Formula  Space group  Method  Small-sphere absorption in water over the 400–700 nm range [μm²/μm³]  Small-sphere absorption in water over the 700–1350 nm range [μm²/μm³]
tetragonal AlGa5Zn  P4/mmm  r2SCAN  3.0  1.3
trigonal Sn3In2ZnAu4  P3m1  r2SCAN  9.9  2.5
tetragonal GaPt4Ba2Ge3  P-4m2  r2SCAN  27  5.8
hexagonal CuRhY  P-6m2  r2SCAN  13  5.5
hexagonal AlZnZr4N2  P-6m2  r2SCAN  15  5.1
cubic CuPtRhTi  F-43m  r2SCAN  8.8  4.7
cubic AlAg2Sc  Fm-3m  r2SCAN  18  5.8
tetragonal AlZrRu2  P4/mmm  r2SCAN  9.1  7.9